P migration (inward) at tetragonal WSi2(112) (Si termination), 1.2 P atoms per nm², from the lowest-energy adsorption site to the lowest-energy subsurface site at depth ≤ 2.15 Å; rev-vdW-DF2 (remark: not checked against measurements; rough, as the saddle is mainly a motion of other atoms; the saddle leads to a state with a displaced host atom); zero-point correction to the barrier 0 eV; rate prefactor (300 °C) 3.6e+12 s⁻¹
HF-induced Ge–O bond scission in GeF3-OSi(OH)3 (a cluster representing germanium silicate) in water, 3 extra explicit H2O, [etchant] = 1 M, associative pathway; LC-ωPBE-D3(BJ)/SMD//B3LYP-D4 (remark: this method missed its lab check; in ωB97M-V/SMD it lies below a neighboring minimum, so is no barrier from that side); Gibbs energy of the third transition state relative to the separated reactants (H transfer, 25 °C) -48.0 kJ/mol